According to DFT-HSE06, Lu2 O4 Sr1 (space group Cmcm, #63) has a calculated E_g^dir of 4.81 eV and a calculated E_g^SOC of 4.68 eV.
According to DFT-r2SCAN, the (10-14) surface of Sr3Rh2O9 (space group R-3c) has a γ_surf of 0.7 J/m².
At the DFT-r2SCAN level, a neutral vacant O site (Va_O) in B1 In1 O3 (space group R32, #155) shows a M_tot(with vacancy) − M_tot(pristine) of 0.00 Bohr magnetons.
At the DFT-r2SCAN level, the (111) surface of Pt2NiAl (space group P4/mmm) shows a γ_surf of 1.8 J/m².
According to evGW0 from r²SCAN, Al2 Mg1 O24 Si10 (space group P1, #1) has a lowest direct quasiparticle bandgap at the evGW₀ level of 8.57 eV.
According to r²SCAN+rVV10, alpha-BaZn2As2 (space group Pnma) has a shear elastic modulus of 36 GPa and a modulus of elasticity of 91 GPa.
According to DFT-r2SCAN, Be2 Sb2 Si2 Zr3 (space group P-3m1, #164) has a crystal density of 6.02 g/cm3, an energy above the lowest-energy combination of other phases of 124 meV/atom, an energy of cohesion of 4.96 eV/atom and a DOS at E_F of 0.27 per eV per atom.
According to DFT-r2SCAN, O3 W1 (space group P31m, #157) (remark: no self-trapped carrier was found) has an electron self-trapping energy of 0.00 eV.
At the DFT-PBEsol level, Ti2Al2N (space group P-3m1) shows a formation energy from the elements of -1.0 eV/atom.
According to DFT-HSE06, Fe1 Ni2 O6 Ta1 (space group R3, #146) has a calculated E_g^dir of 3.77 eV, a crystal density of 7.14 g/cm3 and an energy above the lowest-energy combination of other phases of 33 meV/atom.
At the DFT-HSE06 level, As1 Br3 Sr3 (space group Pm-3m, #221) shows a calculated bandgap energy of 2.3 eV.
At the DFT-HSE06 level, Ag4 Au1 O32 Ru3 S8 (space group P-1, #2) shows a magnetic moment per atom of 0.1 μB/atom.
At the r²SCAN+rVV10 level, Dy2O2I (space group P-3m1) shows a formation energy from the elements of -3.0 eV/atom.
At the r²SCAN+U, scaled to measurement level, Ca2 Mg2 O12 Si3 Zr1 (space group I41/acd, #142) (ion: Mn2+, site: Mg) shows a Mn²⁺ luminescence energy from r2SCAN+U of 1.69 eV.
At the DFT-r2SCAN level, Hf1 Mo7 N12 (space group Cm, #8) shows a volume of 11 Å^3/atom.
At the DFT-r2SCAN level, NaY14Ga3S12 (space group Cm) shows a magnetic moment per atom of 0.0 μB/atom.